When Ge₄Te₃Se (R3m) is calculated with HSE, the calculated VBM–CBM gap is 0.48 eV.
We ran r2SCAN shifted to the HSE06 gap on NaPd₂S₃ (P3̄m1) and found that its calculated absorption edge offset above Eg is 0.16 eV, its photon energy hν at the 10 per micron onset of direct absorption is 1.64 eV, its α at 589 nm (direct transitions only) is 22 per μm and its η_max of an ideal 0.5 μm thick solar cell (direct transitions only) is 27.2 %.
We ran r²SCAN on MnFeB (Pnma) and found that its shear modulus μ is 140 GPa, its Young's modulus E is 346 GPa, its Poisson's ratio σ is 0.23, its density ρ is 7.07 g/cm^3, its bulk modulus under hydrostatic loading is 217 GPa and its elastic anisotropy index Aᵁ is 0.49.
When Sr₂PdPtBi₄ (Amm2) is calculated with r2SCAN+rVV10, the R(450 nm) is 40 %, the R(550 nm) is 46 %, the R(633 nm) is 50 % and the R(650 nm) is 51 %.
When V4CrRu5 (P4/mmm) is calculated with r2SCAN + spin-orbit coupling, the MAE density is 0.64 MJ/m³, the magnetocrystalline energy is 0.18 meV per magnetic atom and the spin magnetization μ₀M is 0.10 T.
We ran r²SCAN on Sr3Al2O5Cl2 (P212121) and found that its elastic tensor component C11 is 143 GPa, its elastic tensor component C12 is 56.4 GPa, its elastic tensor component C13 is 60.4 GPa, its elastic tensor component C22 is 142 GPa, its elastic tensor component C23 is 58.9 GPa and its elastic tensor component C33 is 141 GPa.
We ran HSE on CuZn2TeO6 (P21/c) and found that its calculated minimum direct band gap is 3.47 eV and its calculated band gap with SOC is 3.33 eV.
When AgMn₂PaO₆ (R3) is calculated with r2SCAN+U, the net spin magnetic moment including spin–orbit interaction is 8.00 μB per formula unit.
When Bi₂Te₇Cl₈ (P1̄) is calculated with r2SCAN shifted to the HSE06 gap + spin-orbit coupling, the refractive index in the long-wavelength limit is 2.96, the ε∞ is 8.78, the real refractive index (589 nm) is 3.39, the birefringence in the long-wavelength limit is 0.739, the optical birefringence at 589 nm is 1.039 and the photon energy hν at the 1 per micron onset of direct absorption is 1.01 eV.
When ScAuZn₃ (Imm2) is calculated with r²SCAN, the imaginary part of the interband dielectric function at 0.5 eV is 24, the imaginary part of the interband dielectric function at 0.75 eV is 34, the imaginary part of the interband dielectric function at 1 eV is 39, the imaginary part of the interband dielectric function at 1.25 eV is 28, the imaginary part of the interband dielectric function at 1.5 eV is 23 and the imaginary part of the interband dielectric function at 2 eV is 19.
When Rb₃Au₂TlBi₂ (Pm) is calculated with r2SCAN+rVV10 shifted to the HSE06 gap, the refractive index in the long-wavelength limit is 3.55, the ε∞ is 12.6, the real refractive index (589 nm) is 3.76, the birefringence in the long-wavelength limit is 0.683, the optical birefringence at 589 nm is 1.452 and the photon energy hν at the 1 per micron onset of direct absorption is 1.18 eV.
We ran r²SCAN on AgBi₅Nb₄O₁₈ (Cm) and found that its shear modulus μ is 49.6 GPa, its Young's modulus E is 119 GPa, its Poisson's ratio σ is 0.20, its density ρ is 7.87 g/cm^3, its bulk modulus under hydrostatic loading is 65.5 GPa and its elastic anisotropy index Aᵁ is 0.35.
When Y₄IrAg (F4̄3m) is calculated with r²SCAN, the unscreened free-carrier plasma energy ħω_p is 1.31 eV, the lowest plasmon energy is 11.93 eV, the αs (opaque sample) is 43 %, the T_vis of a 10 nm film is 22 % and the interband ε2 averaged over 800–2500 nm is 34.
We ran r²SCAN on VRu2Ir (P1) and found that its density of states at the Fermi level with spin-orbit coupling is 0.74 per eV per atom and its cohesive energy with SOC is 6.09 eV/atom.
When Mn₂MoGa (P4/mmm) is calculated with r²SCAN, the calculated VBM–CBM gap is 0.00 eV.
When Sc₂ZrNiCu₂Ga₃ (Amm2) is calculated with r²SCAN, the imaginary part of the interband dielectric function at 3 eV is 14 and the imaginary part of the interband dielectric function at 5 eV is 8.8.
We ran r²SCAN on EuAu₅Ga (I4̄m2) and found that its PDOS(EF) of europium 5d orbitals per eV per atom of Eu is 0.45, its PDOS(EF) of europium 4f orbitals per eV per atom of Eu is 0.93, its PDOS(EF) of gold 5d orbitals per eV per atom of Au is 0.071, its PDOS(EF) of gallium 4s orbitals per eV per atom of Ga is 0.086 and its PDOS(EF) of gallium 4p orbitals per eV per atom of Ga is 0.36.
When Zr₃Ni₂Cu₄ (P6̄2m) is calculated with r²SCAN, the average QTAIM charge of Zr is 1.57 e, the average QTAIM charge of Ni is -1.24 e and the average QTAIM charge of Cu is -0.56 e.
When Ag₂UO₂(SeO₃)₂ (P2₁/c) is calculated with r2SCAN shifted to the HSE06 gap, the refractive index in the long-wavelength limit is 1.95, the ε∞ is 3.79, the real refractive index (589 nm) is 2.00, the birefringence in the long-wavelength limit is 0.046, the optical birefringence at 589 nm is 0.041 and the V-number is 20.
When C10H12CoN2O6S (C2/c) is calculated with r2SCAN+rVV10, the electron effective mass mn* (density of states) is 19 mₑ, the conduction band effective density of states Nc at room temperature is 2.1e+21 per cm³, the CB1–CB2 separation within the CBM spin channel is 0.00 eV, the valence-band density-of-states effective mass is 26 mₑ, the NV (300 K) is 3.2e+21 per cm³ and the energy offset ΔE to the next same-spin valence band is 0.01 eV.
We ran r²SCAN on the 193Ir Mössbauer spectrum of IrCu4Zn3 (Immm) and found that its isomer shift at Ir nuclei with respect to a metallic Ir absorber is -0.80 mm/s.
We ran HSE on AuScS2 (R-3m) and found that its calculated minimum direct band gap is 3.11 eV, its calculated band gap with SOC is 2.01 eV and its calculated minimum vertical band gap in the presence of SOC is 2.97 eV.
We ran r2SCAN+U shifted to the HSE06 gap on NiRhF6 (R-3) and found that its refractive index in the long-wavelength limit is 1.86, its ε∞ is 3.46, its real refractive index (589 nm) is 2.08, its birefringence in the long-wavelength limit is 0.050, its optical birefringence at 589 nm is 0.157 and its photon energy hν at the 1 per micron onset of direct absorption is 2.21 eV.
We ran r2SCAN+rVV10 on C₁₈H₁₅F₃O₂S₂ (P1̄) and found that its nearest-neighbour bond length d(H–O) is 1.01 Å, its nearest-neighbour bond length d(C–H) is 1.08 Å, its nearest-neighbour bond length d(C–O) is 1.25 Å, its nearest-neighbour bond length d(C–F) is 1.35 Å, its minimum C–C interatomic distance is 1.38 Å and its nearest-neighbour bond length d(C–S) is 1.75 Å.